DFT results

When O interstitial in amorphous In-Ga-Zn-O (In:Ga:Zn = 4:2:3) (at a site where it rests at charge 0 as a peroxide ion, with O bonded to In at 2.12 Å, In at 2.20 Å, In at 2.55 Å, and O bonded to Zn at 1.94 Å, In at 2.18 Å, Ga at 2.23 Å, Fermi level at the conduction band minimum, against ½O2) is calculated with HISS (remark: a learned potential made the glass; not checked against measurements, and a related check on crystals missed; a single hole may be bound too weakly; one site in one model; includes a lasting rearrangement of the glass), the formation energy of the defect in the -1 charge state is 0.03 eV.
We ran RPBE//rev-vdW-DF2 on MoCp2(NH) adsorbed on Mo/N-terminated β-Mo2N(001) (remark: the same calculation in rev-vdW-DF2 missed its lab check; the program warned about an electronic state; some starts fell apart, so it may be short-lived) and found that its formation energy (reference phases: Mo(s), CH$_{4}$(g), NH$_{3}$(g), H$_{2}$(g)) is 12.51 eV.
We ran RPBE//rev-vdW-DF2 on adsorbed SiBr$_{3}$ on the Si termination of C49-TiSi$_{2}$(021) (indexed with a < c < b) (remark: the same calculation in rev-vdW-DF2 missed its lab check; some starts fell apart, so it may be short-lived) and found that its formation energy w.r.t. HBr(g) + SiH$_{4}$(g) + H$_{2}$(g) is -2.07 eV.
When O vacancy in the vicinity of the a-InGa$_{3}$Zn$_{2}$O$_{8}$/a-HfO$_{2}$ interface (at a depth of 2.5 Å in amorphous InGa$_{3}$Zn$_{2}$O$_{8}$ from interface 1, with 2 Ga and 1 In nearest neighbors, E$_{F}$ = E$_{VBM}$ of a-InGa$_{3}$Zn$_{2}$O$_{8}$, relative to molecular O$_{2}$) is calculated with HSE06 (remark: one site in one model; includes a wider rearrangement of the stack; a lower structure may be missing; not checked against measurements), the formation energy, charge state +2 is -2.46 eV.
When the AlH(acac) surface species on the (111) facet of Cu (acac: acetylacetonate) is calculated with RPBE//rev-vdW-DF2 (remark: the same calculation in rev-vdW-DF2 missed its lab check), the formation energy (reference phases: Al(s), CH$_{4}$(g), H$_{2}$O(g), H$_{2}$(g)) is 4.75 eV.
We ran optB88-vdW//rev-vdW-DF2 on Ta(HN(CH3)2)(N(CH3)2)4(NH2) adsorbed on N-terminated ε-TaN(10-11) (remark: the same calculation in rev-vdW-DF2 missed its lab check) and found that its formation energy (reference phases: Ta(s), CH$_{4}$(g), NH$_{3}$(g), H$_{2}$(g)) is 4.60 eV.
We ran r2SCAN+rVV10//rev-vdW-DF2 on adsorbed cyclo-CCHCHCHCH on the (211) surface of iridium (remark: the same calculation in rev-vdW-DF2 missed its lab check) and found that its formation energy relative to CH$_{4}$(g) and H$_{2}$(g) is 4.36 eV.
When SiH2Cl adsorbed on Si-terminated tetragonal MoSi2(112) precovered with 14.5 F per nm² (1.24 nm² cell) is calculated with r2SCAN+rVV10//rev-vdW-DF2 (remark: the same calculation in rev-vdW-DF2 missed its lab check on clean surfaces; the surface itself rearranges; the layer rearranges into a higher form than its reference, and a lower one may exist; the layer has a lower arrangement that the search missed; may include a further rebuilding of the surface), the formation energy w.r.t. SiH$_{4}$(g) + HCl(g) + H$_{2}$(g) is -1.09 eV.
We ran r2SCAN on an O vacancy near the interface of SiO$_{2}$ on Si$_{3}$N$_{4}$ (a-Si$_{3}$N$_{4}$, 0.2 Å from interface 1, 2-Si-bonded site, E$_{F}$ at a-Si$_{3}$N$_{4}$ VBM, chemical potential from the O$_{2}$ molecule) (remark: one site in one model; the carrier is trapped on other atoms nearby; not checked against measurements) and found that its formation energy, charge state -1 is 8.03 eV.
When NH adsorbed on Si-terminated NiSi2(111) is calculated with RPBE//rev-vdW-DF2 (remark: the same calculation in rev-vdW-DF2 missed its lab check), the formation energy relative to NH$_{3}$(g) and H$_{2}$(g) is 0.80 eV.
When an N vacancy near the interface of Si$_{3}$N$_{4}$ deposited on the polar faces of Al$_{0.25}$Ga$_{0.75}$N (Si$_{3}$N$_{4}$/Al$_{0.25}$Ga$_{0.75}$N interface #2 (N-polar, (000$\bar{1}$)), 5.3 Å on the amorphous Si$_{3}$N$_{4}$ side, bonded to 3 Si, E$_{F}$ at the valence-band top of Al$_{0.25}$Ga$_{0.75}$N, N$_{2}$ molecules as reference) is calculated with HISS (remark: one site in one model; includes a wider rearrangement of the stack; not converged with the cell's size; not checked against measurements), the formation energy, charge state +3 is -6.86 eV.
We ran DD-PBE0 on fluorine interstitial in low-density a-InGaZnO$_{4}$ with a density of 5.53 g cm⁻³ (at a site where it rests at charge -1 as a fluoride ion, with F bonded to Zn at 1.99 Å, In at 2.22 Å, Zn at 2.25 Å, In at 2.52 Å, Fermi level at the conduction band minimum, against ½F2) (remark: a learned potential made the glass; not checked against measurements; one site in one model) and found that its formation energy of the defect in the -1 charge state is -3.86 eV.